Calculated properties

DD-PBE0 run on GaBr2 [C2/m] finished: calculated Eg^dir = 4.079 eV, optical transition energy (median) = 8.552 eV
DFT (PBEsol) run on Ti3Sn2N5 [#12], -1% (010) biaxial strain finished: volume = 11.7 Å^3/atom